Simulation summary

We ran DD-RSH-CAM on Si on the Zn site in MgZn₃Se₄ [P-43m] (ordered alloy) (remark: a further charge may be stable) and found that its highest stable defect charge state is 2 e and its lowest stable net charge is 0.00 e.